Computed values

DFT-r2SCAN predicts that BaPdScS3 (space group Cmcm) has a second-order elastic constant C11 of 104 GPa and a second-order elastic constant C13 of 36.7 GPa.

DFT-r2SCAN gives IrLi₂O₃ (space group #15) a bulk-to-shear modulus ratio of 1.85, a longitudinal acoustic velocity of 5.46 km s⁻¹, a S-wave velocity V_S of 3.06 km s⁻¹, an average acoustic velocity of 3.41 km s⁻¹, a characteristic Debye temperature Θ of 491 K and a minimum lattice thermal conductivity of 1.5 W/m·K.

HSE06 with spin–orbit coupling predicts that HfFeIrAl (space group F-43m) has an electrical conductivity per relaxation time σ/τ of the undoped material at 900 K of 0.0035 ×10¹⁸ per Ω m s.

r2SCAN+rVV10 gives tungsten(110) bonded to titanium carbide (110) a work of separation of 5.02 J/m^2, an interfacial work of adhesion (bounded above by 2γ of the metal) of 5.02 J/m^2 and a Young's contact angle of 73 degrees.

DFT-r2SCAN predicts that YbRh3C (space group Pm-3m) has an Yb 5d orbital occupancy per atom of 2.0, an Yb 5d-band center vs. E_F (occupied states) of -3.11 eV, an Yb 4f orbital occupancy per atom of 13.3, an Yb 4f-band center vs. E_F (occupied states) of -1.27 eV, a Rh 4d orbital occupancy per atom of 8.1 and a Rh 4d-band center vs. E_F (occupied states) of -2.67 eV.

r2SCAN with HSE06 band edges predicts that a vacant Mo site in double perovskite MoZnBa₂O₆ (at the defect's most favorable μ limit) has a formation energy at the VBM for charge state +2 of 2.82 eV.

r2SCAN+rVV10 predicts that the 197Au Mössbauer spectrum of ScAuTe₂ (space group #113) has an electric quadrupole splitting at the gold nucleus of 0.71 mm/s, a V_zz at the Au nucleus of 6.72 ×10²¹ V/m² and an EFG asymmetry (Au) of 0.00.

r2SCAN with spin–orbit coupling gives Mn₆ScGe₆ (space group #191) an anisotropy constant K of 0.072 MJ/m³ and a magnetocrystalline anisotropy energy of 0.014 meV per magnetic atom.

DFT-r2SCAN gives CsPoF₆ (space group #166) a conduction-band effective mass of 7.20 m0.

r2SCAN with spin–orbit coupling gives Cr3Se2S2 (space group C2/m) a Se orbital moment for magnetization along [0.32 0 1] of 0.010 μB and a Se orbital moment for magnetization along the b axis of 0.007 μB.

r2SCAN+rVV10 gives silver aluminum selenide (101) grown on magnesium germanium arsenide (101), fit 2 a work of separation of 0.77 J/m^2 and an interfacial dipole shift of 0.59 eV.

r2SCAN with spin–orbit coupling predicts that hole-type charge carriers in SrP₈N₁₄ (space group #63) has a Seebeck coefficient (1e+18 cm⁻³ doping, 300 K) of 621 μV K⁻¹, a Seebeck coefficient (1e+19 cm⁻³ doping, 300 K) of 423 μV K⁻¹, a Seebeck coefficient (1e+20 cm⁻³ doping, 300 K) of 233 μV K⁻¹ and a Seebeck coefficient (1e+21 cm⁻³ doping, 300 K) of 73 μV K⁻¹.

DFT-r2SCAN predicts that the 193Ir Mössbauer spectrum of MgIr2Ga (space group P4/mmm) has an electric quadrupole splitting at the iridium nucleus of -0.18 mm/s, a V_zz at the Ir nucleus of -1.16 ×10²¹ V/m² and an EFG asymmetry (Ir) of 0.00.

r2SCAN+rVV10 predicts that UPbNa₂Se₄ (space group #10) has a convex hull distance ΔE_hull of 15 meV/atom.

DFT-r2SCAN predicts that the 197Au Mössbauer spectrum of Cu5AuZn6 (space group Cmmm) has an electric quadrupole splitting at the gold nucleus of 0.53 mm/s, a V_zz at the Au nucleus of 4.85 ×10²¹ V/m² and an EFG asymmetry (Au) of 0.47.

r2SCAN with spin–orbit coupling gives Pt₉CrHf₂ (space group #123) an anisotropy constant K of -0.79 MJ/m³ and a magnetocrystalline anisotropy energy of -0.93 meV per magnetic atom.

DFT-r2SCAN predicts that α-CdSO₄ (calculated at 300 K) has an a-axis lattice thermal conductivity of a single 100 nm grain of 1.5 W/m·K, an intragrain lattice thermal conductivity along b for a grain size of 100 nm of 1.4 W/m·K and a single-grain lattice thermal conductivity κ_l (c axis, 100 nm grain) of 1.3 W/m·K.

r2SCAN+rVV10 with HSE06 band edges gives the 2D heterostructure PtSTe/palladium disulfide (remark: this method missed its lab check) a conduction band lineup (PtSTe measured from PdS₂) of 0.163 eV.

DFT-HSE06 predicts that a Se substitutional in Si (remark: further charges may be stable) has a zero-phonon line for electron capture in charge state +2 of 0.67 eV, a relaxation energy E_rel (electron capture, initial charge +2) of 0.08 eV, an avg. phonon energy (e⁻ capture at q = +2) of 42 meV, a photoluminescence peak energy for radiative recombination of a conduction-band electron with the defect in charge state +2 of 0.59 eV and a FWHM at 300 K of the luminescence from electron capture by a centre of charge +2 of 0.17 eV.

DFT-r2SCAN predicts that Hf2Fe3Pt (space group P63/mmc) has a V_zz at the Hf nucleus of 3.54 ×10²¹ V/m², an abs(C_Q) for Hf of 288 MHz and a highest NQR transition frequency for Hf of 61.8 MHz.

DFT-r2SCAN gives ZnNiCoV (space group #99) a Curie temperature (Tc) of 179 K and a Curie–Weiss temperature of 181 K.

r2SCAN with spin–orbit coupling predicts that IrCo₃Hf₄ (space group #166) has an anisotropy constant K of 0.19 MJ/m³, a magnetocrystalline anisotropy energy of 0.051 meV per magnetic atom, a μ₀H_a of 1.4 T and a hardness parameter κ of 1.46.

r2SCAN with HSE06 band edges gives N-site S in InN (host decomposition products as atomic reservoirs) (remark: further charges may be stable; Its formation energy is below zero at every Fermi level, so either the crystal takes up this defect in bulk, or a competing phase that would limit it isn't listed) a formation energy ΔE_f with the Fermi level at the center of the bandgap of -0.64 eV.

r2SCAN with HSE06 band edges predicts that a Li-on-Nb antisite defect in ilmenite NbLiO₃ (at the defect's most favorable μ limit) (remark: further charges may be stable) has a formation energy ΔE_f with the Fermi level at the center of the bandgap of 4.08 eV.